DFT results

## trigonal InN$_{2}$Sc in P3m1, +2% biaxial strain in (0001), no Poisson relaxation
PBEsol results
mean distance to the closest neighbouring atom: 2.136 Å
shortest N nearest-neighbour distance: 2.111 Å
longest N bond length in the first coordination shell: 2.202 Å

## trigonal MoS$_{8}$Ti$_{2}$W in P3m1, strained +3.6% in shear between [1$\bar{1}$00] and [11$\bar{2}$0]
rev-vdW-DF2 results
mean distance to the closest neighbouring atom: 2.409 Å
shortest S nearest-neighbour distance: 2.404 Å
longest S bond length in the first coordination shell: 2.445 Å